Simulation summary

Crystal; Symmetry; Theory; ΔHf [eV/atom]
Co9Mo; P-6m2; DFT-PBEsol; 0.09